Na2ScAsSe2S2 (space group P2/m), on the lattice of Na2ScSbSe2S2 | DFT-PBEsol | calculated minimum direct band gap: 1.407 eV
AlB2N2P (space group P3m1), at 2 GPa | ωB97X | calculated minimum direct band gap: 6.698 eV
RbLiZrF6 (space group P312) | r2SCANh | calculated minimum direct band gap: 8.938 eV
Sc6S2OSe6 (space group Imm2), -3.6% biaxial strain in the (001) plane, other dimensions held | hybrid DFT (HSE06) | calculated minimum direct band gap: 3.243 eV | strain energy E_s: 10.45 meV atom⁻¹ | ⟨σ_∥⟩ (tension positive): -1.531 GPa